Calculations on L10 MnPt (+2.25% [100] uniaxial strain, lateral dimensions fixed) with DFT (PBEsol) yield an energy relative to the unstrained cell of 7.139 meV/atom and a uniaxial stress, positive in tension of 7.152 GPa.
Calculations on GaIn$_{5}$Sb$_{6}$ (C222, #21) (+2% biaxial strain parallel to (010)) with MACE-MPA-0 (machine-learned potential) yield an energy relative to the unstrained cell of 4.025 meV/atom and a mean in-plane stress, positive in tension of 0.910 GPa.
With DFT (PBEsol), we obtain for Mg$_{5}$Hg$_{2}$S$_{4}$Se$_{3}$ (R3m, #160) (+4.5% biaxial (11-20) strain at constant perpendicular cell length) an energy relative to the unstrained cell of 33.97 meV/atom and a mean in-plane stress, positive in tension of 4.507 GPa.
Calculations on Ir3Si (I4/mcm) (-1% biaxial strain in the (110) plane) with PET-MAD-S 1.6 (machine-learned potential) yield an energy relative to the unstrained cell of 4.642 meV/atom and a mean in-plane stress, positive in tension of -5.495 GPa.
With CHGNet 0.3.0 (machine-learned potential), we obtain for TiGeSe (P4/nmm, #129) (+1% [100] uniaxial strain, lateral dimensions fixed) an energy relative to the unstrained cell of 0.802 meV/atom and a uniaxial stress, positive in tension of 1.291 GPa.
With SevenNet-0 (machine-learned potential), we obtain for SnNi$_{7}$ (P-6m2, #187) (-1.2% biaxial strain parallel to (0001)) an energy relative to the unstrained cell of 3.673 meV/atom and a mean in-plane stress, positive in tension of -4.298 GPa.
Calculations on Ag$_{5}$SbS$_{4}$ (C2/m, #12) (uniaxial strain ε = +2% along [100]) with SOGGA yield an energy relative to the unstrained cell of 1.713 meV/atom and a uniaxial stress, positive in tension of 1.425 GPa.
With EAM (force field), we obtain for MgAu$_{3}$ (I4/mmm, #139) (+2% [001] uniaxial strain, lateral dimensions fixed) an energy relative to the unstrained cell of 3.095 meV/atom and a uniaxial stress, positive in tension of 2.747 GPa.
Calculations on GeSn$_{3}$S$_{6}$Te$_{2}$ (P3m1, #156) (applied [11-20]–[1-100] shear of +2.25%) with rev-vdW-DF2 yield an energy relative to the unstrained cell of 0.642 meV/atom and a shear stress of 0.423 GPa.
With r2SCAN meta-GGA, we obtain for HgCdSSe (P3m1, #156) (-2.4% biaxial (0001) strain at constant perpendicular cell length) an energy relative to the unstrained cell of 13.41 meV/atom and a mean in-plane stress, positive in tension of -3.257 GPa.
With PET-MAD-S 1.6 (machine-learned potential), we obtain for HfBe$_{2}$ (P6/mmm, #191) (uniaxial strain ε = +1.5% along [11-20]) an energy relative to the unstrained cell of 1.558 meV/atom and a uniaxial stress, positive in tension of 2.602 GPa.
Calculations on Sn$_{4}$SSe$_{3}$ (C2/m, #12) (uniaxial strain ε = -2.4% along [001]) with DFT (PBEsol) yield an energy relative to the unstrained cell of 2.856 meV/atom and a uniaxial stress, positive in tension of -1.373 GPa.
With PET-MAD-S 1.6 (machine-learned potential), we obtain for Ir$_{3}$Ti$_{2}$Sc$_{2}$ (R-3m, #166) (uniaxial strain ε = +3% along [1-100]) an energy relative to the unstrained cell of 7.628 meV/atom and a uniaxial stress, positive in tension of 4.463 GPa.
Calculations on Sn$_{2}$MoZrS$_{8}$ (C2/m, #12) (uniaxial strain ε = -1.2% along [100]) with PET-MAD-S 1.6 (machine-learned potential) yield an energy relative to the unstrained cell of 0.768 meV/atom and a uniaxial stress, positive in tension of -0.875 GPa.
Calculations on PtS (P42/m) (+1.5% shear strain between [100] and [001]) with DFT (PBEsol) yield an energy relative to the unstrained cell of 0.518 meV/atom and a shear stress of 0.657 GPa.
Calculations on C$_{4}$H$_{8}$N$_{2}$O$_{2}$Se (P-1, #2) (+1% biaxial strain parallel to (010)) with HSE06+D3 (remark: doubtful: the result may have an error that comes from the set-up or the analysis) yield an energy relative to the unstrained cell of -0.094 meV/atom.